Calculated properties

Q: What does LAK on r²SCAN geometries give for a Ga atom (neighbours O at 1.87, 1.88 and 1.90 Å; H at 1.73 Å; nearest metal Ga at 2.91 Å; 1.66 Å from the defect) at an O vacancy holding one H (charge 0; as H on metal; the missing O was bonded to 2 Ga and 1 Zn; nearest metals Ga at 1.7 Å, Ga at 1.8 Å, Zn at 2.0 Å, Zn at 3.8 Å and In at 3.8 Å) in amorphous InGaZnO4 (remark: a learned potential made the glass; it may ionize in a larger cell; this form is never the stable one in HSE06)?
A: The s contribution to the local spin moment in the PAW sphere is 0.004 electrons, the p-electron spin moment of the atom within its PAW sphere is 0.020 electrons and the atomic d spin population ρ_d within the PAW radius is 0.018 electrons.